{"compound": "Cd2HgS2Se", "space_group": "P3m1", "method": "Stillinger-Weber (force field)", "c44 [GPa]": 28.72}
{"compound": "half-Heusler TiCoAs", "space_group": "F-43m", "system": "+1.5% shear strain between [001] and [110]", "method": "GW (G0W0 from PBE)", "computed bandgap energy [eV]": 1.65}
{"compound": "Al4Hf3C6", "space_group": "R-3m", "system": "+1.5% (0001) biaxial strain", "method": "PET-OMat-S (machine-learned potential)", "volume per atom [A^3/atom]": 12.3}
{"compound": "B2 IrAl", "space_group": "Pm-3m", "system": "at 6 GPa", "method": "PBEsol", "volume per atom [A^3/atom]": 13.1}